Computed values

rev-vdW-DF2 gives a 2-atom Mo cluster on the bare, p(2×2)-reconstructed Si(100) surface with buckled dimers (lowest-energy isomer identified, without surface reaction) (remark: the same calculation in r2SCAN+rVV10 missed its lab check; may include a change of the surface itself; rests on an intact structure that is metastable against reacting with the surface) an average adatom–adatom binding energy per atom of the cluster, isolated-adatom reference (positive = attractive) of 0.12 eV, a binding energy of one atom to the rest of the adsorbed cluster, relative to an isolated adatom (positive if bound) of 0.24 eV, an energy per atom above the bulk-metal reference of 1.66 eV and a mean adsorption energy per atom relative to free atoms (positive = exothermic) of 5.10 eV.